Computed values

amorphous multicomponent oxide with In, Ga and Zn cations in a mole ratio of 10:1:1, O atom (of those within 4 Å) whose 1s level changes most at an O vacancy (charge +2) by LAK with a full core hole on r²SCAN geometries (remark: such values missed their lab check; a learned potential made the glass; some sites aren't minima in HSE06; some sites include a lasting rearrangement of the glass) => ΔE_onset (O K-edge XAS, same atom with defect minus without, max over 33 sites) 0.37 eV, 1σ dispersion of the change in onset position of the oxygen K absorption edge over 33 sites 0.38 eV, O K-edge XAS onset shift versus the same atom in the defect-free cell, averaged over 3 sites with 2 In, 1 Ga and 1 Zn neighbours -0.17 eV, O K-edge XANES onset-energy shift relative to the defect-free host at the same atom, averaged over the 6 sites coordinated by 3 In -0.30 eV, mean shift of the O K-edge absorption onset for the 8 sites coordinated by 3 In and 1 Zn, relative to the same atom in the defect-free structure -0.21 eV, O K-edge XANES onset-energy shift relative to the defect-free host at the same atom, averaged over the 10 sites coordinated by 4 In -0.13 eV
anatase TiO2 (I41/amd), Y on Ti's site, net spin 1 μB at charge 0 and 0 μB at charge -1 by HSE06 hybrid DFT (remark: the same atoms are lower as another defect) => (0/-1) thermodynamic transition level above the valence band edge 0.98 eV, (0/-1) thermodynamic transition level below the conduction band edge 2.70 eV
(0001)-oriented wurtzite-phase ZnO, surface-hydroxylated to 5.6 bridging OH groups/nm², Si atom (bonded to 3 H and Si) of intact adsorbed Si2H6, θ = 0.92 nm⁻² by PBEsol ΔSCF on r²SCAN+rVV10 geometries (remark: not checked against measurements; the slab has an unscreened polarization field; at best metastable, as a reacted form is lower; a bond of the surface opens) => Si 2p3/2 XPS chemical shift referenced to the Si atom bonded to Si and 3 H in the free Si₂H₆ molecule -3.37 eV
amorphous Si₂N₂O terminated with 1.7 NH₂, 3.4 OH and 3.4 NH groups per nm², etch step (*NH)2(*O)Si(OH) + H2O(g) + H2O(g) → (*NH)2Si(OH)2 + *OH + H2O(g) (H2O breaking the Si-O back bond, with a second H2O as the proton's relay), fourfold-coordinated Si, initially 1.62/1.66 Å from its O neighbors and 1.70/1.73 Å from its N neighbors, 1.66 Å bond dissociates, 1.18 nm² simulation cell by r²SCAN+rVV10 (remark: its edge-sharing tetrahedra may be unusually reactive; one patch of a glass that a learned potential made; one site of one small amorphous model; the surface is metastable, as it has a lower form) => change in zero-point energy from isolated reactants to isolated products 0.08 eV
hydroxylated MgO(111), with 13.1 bridging OH per nm², reaction O-H* + ZnEt2 → O-ZnEt* + C2H6 (first ligand exchange), periodic cell with a 0.91 nm² cross section by RPBE//r²SCAN+rVV10 (remark: not checked against measurements) => adsorption energy prior to reaction (negative values indicate binding) 0.44 eV, ΔE from infinitely separated reactants to infinitely separated products -0.62 eV, reaction energy ΔE_r before product desorption, referenced to the separated reactants -0.41 eV, energy change on desorption of the product molecule (adsorbed → gas) -0.21 eV
freestanding (0001)-oriented film of wurtzite AlN (P63mc, 7 cation layers thick), 2×2 slab, 3 OH⁻ on the positive face and 3 H⁺ on the negative face, 1 Ga on the Al sublattice per 33 Å² cell, in the outermost cation layer next to the OH⁻-covered face by r²SCAN on r²SCAN+rVV10 geometries (remark: the same calculation in r2SCAN+rVV10 missed its lab check) => E_seg of Ga from mid-film, negative = favorable 0.032 eV per Ga
Ta₂C (P-3m1, no. 164), Au substituting for C, element-rich limits at μ_i = μ_i(pure element) or where a vacancy formation energy reaches zero, other compounds neglected by RPBE on r²SCAN geometries (remark: not checked against measurements) => dissolution energy of Au from bulk Au (Ta-rich) 5.94 eV, dissolution energy of Au from bulk Au (C-rich) 7.92 eV
zinc-blende InP (F-43m), P on In's site next to P on In's site, charge -1, spin 1/2, about C1 symmetry by HSE06 hybrid DFT (remark: this charge is never the stable one) => total spin-up minus spin-down population of the In atoms 0.22 electrons, total spin-up minus spin-down population of the P atoms 0.78 electrons
reaction Ir(C2H4)2(Cp)* → Ir(C2H4)2* + (Cp)* on Ir(211) precovered with 7.7 CO per nm², simulation cell of 1.82 nm² in the surface plane by optB88-vdW//rev-vdW-DF2 (remark: the same calculation in rev-vdW-DF2 missed its lab check on clean surfaces' barriers; the barrier may be too high, as the path starts above the reactants' lowest state; DFT didn't follow the whole path) => intrinsic activation energy of the surface step, from the adsorbed reactant 2.67 eV, transition-state level on the energy profile, with the gas-phase reactant as zero 0.93 eV
the aqueous cleavage of the Si-O bond of SiF3-OSi(OH)3 (a cluster model of SiO2) by HO2⁻ (keeping its O-O bond), 3 further explicit waters, etchant at 1 mol/L, associative path by ωB97M-V/SMD//B3LYP-D4 (remark: this method missed its lab check) => overall free-energy barrier ΔG‡ (25 °C, largest climb from the reactants or any earlier minimum) 45.2 kJ mol⁻¹, log₁₀(k_TST/s⁻¹) per bond (25 °C, [etchant] = 1 M) 4.9
bare Rh(111), C atom (bonded to 3 H and N; one of 6 alike) of intact adsorbed ZrCp(NMe2)3, coverage 1.01 per nm² by r²SCAN ΔSCF on r²SCAN+rVV10 geometries (remark: not checked against measurements) => C 1s BE shift (adsorbate-free surface WF added, ref. C bonded to 3 H and N in ZrCp(NMe2)3 gas) -0.23 eV
gaseous Ta(OEt)2, name: diethoxotantalum by binary-encounter-Bethe (BEB) theory on G0W0 levels//ωB97X-D3(BJ) (remark: not checked against measurements; a ground state's spin is unsure) => maximum total electron-impact ionization cross section 21.8 Å², electron impact energy at maximum σ_ion 71 eV
Ru substituting for Si at the (103)[010] symmetric tilt grain boundary in C11b MoSi2, one solute atom per 0.99 nm² by r2SCAN meta-GGA (remark: not checked against measurements; may not be fully relaxed) => Rice-Wang embrittlement energy per solute atom, signed negative for embrittlers and positive for cohesion enhancers, solute at its lowest-energy site on either fracture surface -0.27 eV, change in work of separation per unit area (solute at its most stable site on either fracture surface) -0.04 J/m2, free surface segregation energy E_seg (bulk MoSi₂ substitutional reference, solute in its lowest-energy site on either fracture surface, exothermic negative) -2.65 eV
amorphous multicomponent oxide with In, Ga and Zn cations in a mole ratio of 1:1:2, O atom (bonded to 3 In and 1 Zn at 1.91 to 2.30 Å), quenched structure 7, no defects by LAK on r²SCAN geometries (remark: such values missed their lab check; a learned potential made the glass) => C_Q (e²qQ/h) of ¹⁷O -2.36 MHz
baddeleyite-type HfO₂, Si substituting for Hf neighboring S substituting for O, charge -1, spin 1/2, on the O site with 4 Hf at a mean 2.20 Å, about C1 symmetry, nucleus: O with 4 Hf at 2.13 to 2.34 Å, 5.01 Å from the atom with the most spin by HSE06 hybrid DFT (remark: this charge is never the stable one) => site-projected net spin of p character (PAW sphere) 0.006 electrons
diamond cubic Si, Si self-interstitial neighboring Zn at a substitutional site, N↑ − N↓ equivalent to 0 μB at q = +2 and 1 μB at q = +1 by r2SCAN meta-GGA (remark: it has rearranged away from the named sites; such energies were too low in their lab check) => E_em for electron capture at q = +2 (vertical, if radiative) 0.75 eV, vertical absorption energy for exciting an electron from the defect at charge +1 to the conduction band 0.77 eV
aqueous conversion of [AsO2(C3H2O4)(OH)]²⁻ (tetrahedral, singlet, ligand bound by 1 carboxyl O) to [As(C3H2O4)(OH)5]²⁻ (octahedral, singlet, ligand bound by 1 carboxyl O), balanced by liquid water; ligand, in any protonation state: malonate by LC-ωPBE-D3(BJ)/SMD//B3LYP-D4 with no outer waters (remark: not checked against measurements) => standard Gibbs energy change at 25 °C 22.8 kJ mol⁻¹
N_O defect near the interface between amorphous Al₂O₃ and the amorphous InGa₃Zn₂O₈ beneath it, a-InGa₃Zn₂O₈ side, 1.1 Å from interface 1, local coordination 2 Ga + 1 In by HSE06 hybrid DFT (remark: one site in one model; this method missed its lab check) => isotropic part of the 14N hyperfine tensor at the atom with the largest spin, charge state 0 32.7 MHz
coherent Si₀.₅Ge₀.₅/Si(001) heterostructure with Si₀.₅Ge₀.₅ strained to the substrate, Si atom (bonded to 3 Si at 2.35 to 2.39 Å; 2.1 Å from the defect's centre; 0.7 Å into the Si0.5Ge0.5 from the interface) at a Si vacancy (charge -1; spin moment 1 μB; 2.1 Å into the Si0.5Ge0.5 from the interface) in a stack by PBEsol ΔSCF on HSE06 geometries (remark: atoms' shifts narrowly missed their lab check; one small model of the interface; the frozen core made Si's shifts 12% too large in test molecules) => initial-state component of the Si 2p CLS vs. the same atom in the defect-free cell -0.29 eV
the reaction SiCl3OH* → SiCl3* + OH* on Si-terminated tetragonal WSi2(112) precovered with 12.9 O per nm², 1.24 nm² cell by r²SCAN+rVV10//rev-vdW-DF2 (remark: the same calculation in rev-vdW-DF2 missed its lab check on clean surfaces' barriers; the surface itself rearranges; may include a further rebuilding of the surface; only an estimate, as no saddle converged; it binds differently on the clean surface; the clean surface's value is doubtful) => transition-state destabilization relative to the clean surface, both energies referenced to the gas (positive = less stable) 0.53 eV
oxygen interstitial close to the amorphous HfO₂/amorphous In₂O₃ interface, 1.1 Å into the amorphous In2O3 from interface 2, bonded to 2 In + 1 O at charge +2, bonded to 1 Hf + 3 In at charge -2 by HISS (remark: one site in one model; includes a wider rearrangement of the stack; the defect moves or rebonds away from this site; not converged with the cell's size; its depth differs with its charge; the same calculation in HSE06 missed its lab check) => E(+2/0) − E_V, with E_V of amorphous In₂O₃ 1.87 eV
Al(acac)(CH3)2 adsorbed on Al/Cu-terminated θ-CuAl2(101), acac: acetylacetonate by r²SCAN+rVV10//rev-vdW-DF2 (remark: the same calculation in rev-vdW-DF2 missed its lab check on binding energies) => harmonic Gibbs free energy of adsorption at 10 Pa and 200 °C 0.24 eV, harmonic Gibbs free energy of adsorption at 10 Pa and 300 °C 0.56 eV, harmonic Gibbs free energy of adsorption at 10 Pa and 400 °C 0.88 eV
the gas-phase oxidative addition PtCl2(CO)2 + GeH4 → PtH(GeH3)Cl2(CO)2 by CCSD(T)//ωB97X-D3(BJ) (remark: the same calculation in ωB97M-V missed its lab check on activation energies; its basis overbinds saddles with such heavy atoms, so the barrier is probably too low) => H(TS) − H(separated reactants) at 298 K on the singlet (S = 0) surface 80.1 kJ mol⁻¹
amorphous InGa₃Zn₂O₈ capped with amorphous HfO₂, added F atom (bonded to 1 Zn at 2.12 Å and 1 Hf at 2.12 Å with an angle of 124°; at the interface) at an O vacancy with added 2 F (charge 0; 0.3 Å into the amorphous HfO2 from the interface) in a stack by PBEsol ΔSCF on HSE06 geometries (remark: atoms' shifts narrowly missed their lab check; one small model of the interface) => F 1s photoelectron binding energy E_b (from the a-InGa₃Zn₂O₈ valence-band top, scale anchored to one experimental line) 683.17 eV